First-principles data

Crystal  Space group  Functional  Remark  Volume [Å^3/atom]
Ag4Cd2SiGeS8  Pm  GGA-PBEsol  -  21.9
Y3Mn4Sn4  Immm  GGA-PBEsol  -  20.7
NdY3S6  P21/m  MACE-MPA-0 (machine-learned potential)  -  23.9
In4AsP3S8Se8  C2  GGA-PBEsol  -  25.9
HfTaSi  Fmmm  SG4  -  17.4
HfTiCr6C4N4  P-1  HSEsol  -  8.6
KRhSeS  C2/m  GGA-PBEsol  -  21.1
Cd2ZnS2Se  Cmc21  MACE-MPA-0 (machine-learned potential)  -  25.3
Zr4CuNi  I422  HSE06 hybrid DFT  -  18.7
HfZrCN  P3m1  GGA-PBEsol  -  12.1
SrPd2Sb  Pmmn  GGA-PBEsol  -  23.0
CsMgI3  P63/mmc  GGA-PBEsol  -  39.8
SrFeO6I  P312  GGA-PBEsol  not the ground state  13.9
NbV2Ga2  C2/m  PET-OMat-S (machine-learned potential)  -  15.2
Ga2Al2NP3  Cm  r2SCAN meta-GGA  -  17.5
Mg2Zn3SSe4  Cm  HSE06 hybrid DFT  -  23.7
NiCu2Sn4  C2/m  r2SCAN+rVV10  -  18.7
CaGa2SnO6  R-3  SevenNet-0 (machine-learned potential)  -  13.4
La2Os4Ga3CuC2  I4mm  PET-MAD-S 1.6 (machine-learned potential)  -  15.9
Be2Cd2Sn3PbAs8  C2  r2SCAN meta-GGA  -  25.5
LaAuS2  Pmma  r2SCAN meta-GGA  -  25.5
Ag2HgSnSTe3  Cm  GGA-PBEsol  -  30.3
Pt2Se3S  P2/m  HSE06+D3  -  21.0
TiAu8  I4/mmm  SevenNet-0 (machine-learned potential)  -  17.8